DFT results

bare C54-TiSi2(001), C atom (bonded to 3 H and C) of intact adsorbed Pt(MeCp)Me3, coverage 0.64 per nm²
functional: r2SCAN ΔSCF on r2SCAN+rVV10 geometries
remark: its lab check passed, but had no case like this; the thin slab distorts; the surface is metastable, as it has a lower form; partly dissociated, with a bond stretched by over 18%; at best metastable, as a reacted form is lower
C 1s core-level binding energy relative to E_F (calibrated against one experimental peak): 285.18 eV

zinc blende AlN with Sc on 25% of the cation sites, stress-free, one quasi-random Al36Sc12N48 cell
functional: r2SCAN+rVV10
V per cation: 22.63 Å³

gaseous TeEtF, name: ethylfluorotellurium
functional: ωB97M-V without VV10//ωB97X-D3(BJ)
magnitude of the dipole moment: 2.67 D

2×1-reconstructed Si(100) with both atoms of each dimer terminated by one H apiece, reaction MoOF4 → MoOF3* + F* (opening one of the surface's Si-Si bonds), 1.18 nm² cell, gas at 10 Pa
functional: transition-state theory on rev-vdW-DF2//r2SCAN+rVV10
remark: this method missed its lab check on sticking probabilities; a lower path may exist; a spin crossing wasn't calculated; a structure isn't fully relaxed; an electron probably moves on adsorption; the product can fall back, so it assumes a further step that takes 1 s; with estimated vibrations
lg(r_net / s⁻¹) per site, competing pathways excluded, T = 150 °C: -10.4
lg(r_net / s⁻¹) per site, competing pathways excluded, T = 250 °C: -9.8
lg(r_net / s⁻¹) per site, competing pathways excluded, T = 350 °C: -10.3
lg(r_net / s⁻¹) per site, competing pathways excluded, T = 450 °C: -10.6

gaseous Ta(NtBu)(NEt2), name: (tert-butylimido)(diethylamido)tantalum
functional: B2GP-PLYP-D3(BJ)//ωB97X-D3(BJ)
singlet–triplet splitting ΔE_ST (triplet minus singlet, no ZPE): 0.57 eV

Ru(0001) (clean surface), reaction [C4H7O2]* + Ru(EtCp)2 → EtCp* + [C4H7O2]Ru(EtCp)* (Ru(EtCp)2 = bis(ethylcyclopentadienyl)ruthenium) at a full inhibitor layer of butanoic acid (bound by nPrCOOH → C4H7O2* + ½ H2; 6.3 per nm²), less one molecule per cell,, 1.57 nm² cell
functional: r2SCAN+rVV10
remark: not checked against measurements; from a constrained structure, not a true saddle
ΔE‡ relative to the separated reactants: 6.86 eV
transition-state energy relative to the adsorbed state: 7.38 eV

amorphous InGaZnO4 generated with a cooling rate of 3 K/ps, O atom (neighbours Ga at 1.93 Å (which has 4 O), Ga at 1.98 Å (5 O), Zn at 2.06 Å (4 O), In at 2.33 Å (6 O); 2.44 Å from the defect) at an O vacancy (charge 0; the missing O was bonded to 1 In, 1 Ga and 2 Zn; nearest metals Zn at 1.4 Å, Zn at 1.7 Å, In at 2.3 Å, Ga at 2.7 Å and Ga at 3.1 Å)
functional: DFT-r2SCAN
remark: such values missed their lab check; a learned potential made the glass; includes a lasting rearrangement of the glass
C_Q (e²qQ/h) of ¹⁷O: -3.39 MHz
EFG asymmetry parameter η: 0.60

aqueous half-reaction [MoO(OH)(H2O)4]²⁺ + H⁺ + e⁻ ⇌ [MoO(H2O)5]²⁺
functional: ωB97M-V/SMD//B3LYP-D4 with no outer waters
remark: this method missed its lab check; the method's mean absolute error on like measurements is 0.49 V
E°_red (vs. SHE): 0.45 V

gas-phase conversion of VOCl3 to VO(SiH3)Cl2 via silylation by Si2H6 with release of SiH3Cl
functional: transition-state theory with Eckart tunneling on r2SCAN-D4//ωB97X-D3(BJ)
remark: not checked against measurements
log10(k_∞/cm³ molecule⁻¹ s⁻¹) at 100 °C: -36.1
log10(k_∞/cm³ molecule⁻¹ s⁻¹) at 200 °C: -31.6
log10(k_∞/cm³ molecule⁻¹ s⁻¹) at 300 °C: -28.6
log10(k_∞/cm³ molecule⁻¹ s⁻¹) at 400 °C: -26.4

ruthenium monoaluminide (#221), aluminum atoms randomly occupying ruthenium lattice sites, 11.8 per 100 lattice sites, or 24% of the Ru sites
functional: r2SCAN on PBEsol geometries
approximate relative contribution of ruthenium to the PDOS at E_F: 93 %
approximate relative contribution of aluminum to the PDOS at E_F: 7 %

monoclinic hafnium(IV) oxide, Cu at an interstitial site next to a Si-for-Hf substitution, charge +3, C1 symmetry
functional: PBEsol at r2SCAN's lattice
minimum Si-O bond distance at the defect site: 1.671 Å

4H-carborundum, Fe-for-Si substitution, 4H polytype, hexagonal (h) Si site, charge -1, 5 unpaired electrons, no free-carrier scattering, 1e20 defects/cm³, averaged over directions
functional: HSE06 (partly with r2SCAN force constants) + T-matrix and Boltzmann transport
remark: the same calculation in r2SCAN missed its lab check on dopants that give free carriers; the defect's scattering is probably a little low; leaves out scattering by the defect's spin or reorientation
κ_ph at T = 200 K: 432 W m-1 K-1
κ_ph at T = 400 K: 172 W m-1 K-1
κ_ph at T = 600 K: 114 W m-1 K-1

amorphous Al2O3 with 7.2 OH per nm², reaction Mo(C6H6)2 → Mo(C6H6)* + C6H6, 1.11 nm² cell, gas at 10 Pa
functional: transition-state theory on r2SCAN+rVV10
remark: this method missed its lab check on sticking probabilities; a higher saddle may lie on the way; a lower path may exist; a structure isn't fully relaxed; an upper limit; one patch of a glass that a learned potential made; other bonds change too; the slab has a lower form
lg(r_net / s⁻¹) per site, competing pathways excluded, T = 150 °C: -10.3
lg(r_net / s⁻¹) per site, competing pathways excluded, T = 250 °C: -8.2
lg(r_net / s⁻¹) per site, competing pathways excluded, T = 350 °C: -6.7
lg(r_net / s⁻¹) per site, competing pathways excluded, T = 450 °C: -5.6

adsorbed CH3C(O)2CHC(CH3)O on Mo(110)
functional: r2SCAN+rVV10//rev-vdW-DF2
remark: the same calculation in rev-vdW-DF2 missed its lab check
energy of formation from CH4(g), H2O(g) and H2(g): 2.00 eV

BN (F-43m), interstitial Ni, charge +2, 2 unpaired electrons, no free-carrier scattering, 1e20 defects/cm³
functional: PBEsol (partly with r2SCAN force constants) + T-matrix and Boltzmann transport
remark: the same calculation in r2SCAN missed its lab check on dopants that give free carriers; the defect's scattering is probably a little low; leaves out scattering by the defect's spin or reorientation; rough, as a distortion around the defect is nearly unstable
lattice thermal conductivity (T = 300 K, boundary mean free path Λ_b = 20 nm): 50.2 W m-1 K-1
lattice thermal conductivity (T = 300 K, boundary mean free path Λ_b = 100 nm): 102 W m-1 K-1
lattice thermal conductivity (T = 300 K, boundary mean free path Λ_b = 1000 nm): 154 W m-1 K-1

wurtzite AlN (P63mc), Si on N's site, charge +2, spin 3/2, about C3v symmetry, nucleus: N with 4 Al at 1.84 to 1.90 Å, 3.39 Å from the atom with the most spin, mean of 3 alike
functional: DFT-HSE06
¹⁴N isotropic hyperfine coupling constant: 2.06 MHz
dipolar hyperfine coupling T of ¹⁴N (A∥ = A_iso + 2T): 0.84 MHz
¹⁴N nuclear quadrupole coupling constant: 0.18 MHz
EFG asymmetry parameter η: 0.73
site spin magnetisation (Voronoi-cell integration): 0.043 electrons
atomic s spin population ρ_s (PAW sphere): 0.003 electrons